Calculations on the gas-phase reaction TaF4(NEtMe) → TaF3(NEtMe) + F with PBE0-D3(BJ) yield a R(Ta-F_LG) in the reactant, LG = leaving group of 1.888 Å, a total Mayer-Wiberg bond order to the leaving ligand of 0.77, a relaxed force constant (1/compliance constant) of the scissile bond of 398 N/m, a q_Bader(leaving ligand) in the reactant of -0.69 e and an unrelaxed electronic dissociation energy of 667 kJ/mol.